Calculated properties

At the PBE+D3(BJ) level, Li<sub>8</sub>SeO<sub>3</sub> (space group Pm-3m, No. 221) (remark: doubtful: it includes the strain energy of another functional's geometry) shows a Li<sub>2</sub>O–Li<sub>2</sub>Se mixing energy (Fm-3m endmembers as reference) of 181.3 meV/atom.